DFT results

Task: estimate the rev-vdW-DF2 result for the reaction SiH3Cl* → SiH2Cl* + H* on Si-terminated TaSi2(10-12) precovered with 7.9 CH3O per nm² (A = 1.53 nm²) (remark: the layer has a lower arrangement that the search missed; the saddle has no imaginary mode on a rigid slab; the surface itself rearranges; the search may have missed a lower arrangement of the layer; may include a further rebuilding of the surface; the saddle is mainly another motion than the bond's breaking).
Answer: transition-state Si–H bond length for the bond being broken 2.19 Å, q_ads(TS), net Bader charge -0.87 e and ΔZPE‡ (forward) -0.02 eV

Task: estimate the rev-vdW-DF2 result for SiHCl3(ads) → SiCl3(ads) + H(ads) over Cp-precovered (1.9 per nm²) Co/Si-terminated CoSi(100) (A = 1.56 nm²).
Answer: transition-state Si–H bond length for the bond being broken 1.66 Å, magnitude of the TS imaginary frequency with the slab atoms held fixed 317 cm-1, q_ads(TS), net Bader charge -0.36 e and ΔZPE‡ (forward) -0.11 eV